compound	space group	system	theory	result
TaPt6Ga	Cmmm	-	PBEsol	density of states within about 0.4 eV of the Fermi level 0.342 states/eV per atom; energy relative to the P4/mmm order 22.81 meV/atom
NbMoTe4	P-3m1	-	HSE06	density of states within about 0.4 eV of the Fermi level 0.342 states/eV per atom
Fe3Ir2Pt4Ni3	P2/m	in the Fe3Co2Pt4Ni3 lattice	r2SCAN	density of states within about 0.4 eV of the Fermi level 0.593 states/eV per atom; spin polarisation near the Fermi level -15.57 %; largest spin moment on one atom 3.301 μB
TiAlN2	Cm	-	HSE06	density of states within about 0.4 eV of the Fermi level 0.185 states/eV per atom